DFT results

We ran r2SCAN meta-GGA on La4Ni3Ge (Amm2, #38) and found that its crystallographic density Dx is 6.88 g/cm3, its formation energy with respect to competing phases is 62 meV atom⁻¹, its atomization energy per atom is 4.61 eV/atom and its electronic density of states at the Fermi level N(EF) is 0.88 per eV per atom.
When La2Ni (Pnma, #62) is calculated with r2SCAN meta-GGA, the crystallographic density Dx is 6.90 g/cm3, the formation energy with respect to competing phases is -1 meV atom⁻¹, the atomization energy per atom is 4.38 eV/atom and the electronic density of states at the Fermi level N(EF) is 0.94 per eV per atom.
When TmMgZn (P-62m, #189) is calculated with r²SCAN+rVV10, the crystallographic density Dx is 6.69 g/cm3 and the electronic density of states at the Fermi level N(EF) is 0.64 per eV per atom.
When Co4Pt3 (I4/mmm, #139) is calculated with r2SCAN meta-GGA, the crystallographic density Dx is 15.13 g/cm3, the formation energy with respect to competing phases is 72 meV atom⁻¹, the atomization energy per atom is 5.20 eV/atom and the electronic density of states at the Fermi level N(EF) is 0.76 per eV per atom.
We ran r2SCAN meta-GGA on K2SeO4 (Pnma) and found that its crystallographic density Dx is 3.10 g/cm3, its formation energy with respect to competing phases is -147 meV atom⁻¹ and its atomization energy per atom is 3.78 eV/atom. When it is measured, the density is 3.052 g/cm³ (phase II, orthorhombic Pnam).
When ZrTi2 (P6/mmm, #191) is calculated with r2SCAN meta-GGA, the crystallographic density Dx is 5.27 g/cm3, the formation energy with respect to competing phases is 33 meV atom⁻¹, the atomization energy per atom is 4.99 eV/atom and the electronic density of states at the Fermi level N(EF) is 0.80 per eV per atom.
When Gd2CoAl4Sn2 (I4/mmm, #139) is calculated with r2SCAN meta-GGA, the crystallographic density Dx is 6.45 g/cm3, the formation energy with respect to competing phases is -1 meV atom⁻¹, the atomization energy per atom is 4.29 eV/atom and the electronic density of states at the Fermi level N(EF) is 0.22 per eV per atom.
We ran r²SCAN+rVV10 on hexahydroborite (Ca[B(OH)4]2·2H2O) and found that its crystallographic density Dx is 2.00 g/cm3, its formation energy with respect to competing phases is 3 meV atom⁻¹ and its atomization energy per atom is 4.47 eV/atom. When Ca[B(OH)4]2·2H2O (P2/c) is measured, the density is 1.88 g/cm³ (hexahydroborite, calculated from X-ray cell).